Computed values

When tetragonal Ba1 S2 Te1 [P-42_1m, No. 113] is calculated with r2SCAN+rVV10, the volume is 26.9 Å³ per atom.
When Ti2O3F [Amm2] is calculated with r2SCAN+rVV10, the volume is 10.8 Å³ per atom.
When tetragonal Ba1 Na2 O1 [P4/nmm, No. 129] is calculated with PBEsol, the volume is 28.3 Å³ per atom.
When RhO(OH) [R3m] is calculated with r2SCAN, the volume is 9.3 Å³ per atom.
We ran r2SCAN+rVV10 on triclinic Ag1 F4 N1 O2 [P-1, No. 2] and found that its volume is 12.5 Å³ per atom.
When orthorhombic Cu1 K2 Sb1 [Cmcm, No. 63] is calculated with r2SCAN+rVV10, the volume is 31.7 Å³ per atom.
When monoclinic Cl2 Mg1 O4 [C2/c, No. 15] is calculated with r2SCAN+rVV10, the volume is 14.1 Å³ per atom.
We ran PBEsol on ScZr3Ni2 [Fmm2] and found that its volume is 17.7 Å³ per atom.